First-principles data

The (110) face of Ga₂NP (Pmc2₁) (15.2 Å film) was studied in GGA-PBEsol, where its valence band maximum below the vacuum level equals 5.25 eV.
intermetallic Ni₂PtAgCu₄ (Pmm2) was studied in r2SCAN meta-GGA, where its ρ_calc equals 11.27 g/cm3, its average nearest-neighbour interatomic distance equals 2.511 Å, its lattice parameter along the a axis equals 2.648 Å, its cell length b equals 7.101 Å, its c-axis lattice parameter equals 5.284 Å and its average distance from Ni to its 12 nearest neighbors equals 2.596 Å.
Within GGA-PBEsol, a (110) film of VCoAs (about 8 Å thick (on the ordered crystal's own axes)) is found to have a lattice parameter along the a axis of 3.863 Å, a cell length b of 5.463 Å, an average nearest-neighbour interatomic distance of 2.272 Å and a thickness d from the bottommost to the topmost atom of 6.093 Å.
The (100) surface of FePt2Ni8 (C2/m) (18.5 Å film) was studied in GGA-PBEsol, where its computed Eg equals 0.00 eV.